Calculated properties

[r2SCAN meta-GGA] F3H2NZn2(101) in No. 59: surface energy = 0.3 J/m2
[r2SCAN+rVV10] MgCd2BeS4 in I-4, (102) surface: surface energy = 0.7 J/m2
[r2SCAN meta-GGA] AlCMo2 MAX phase(10-10): surface energy = 1.9 J/m2
[r2SCAN meta-GGA] Al3Cu3Zn2(10-17) in No. 166: surface energy = 1.1 J/m2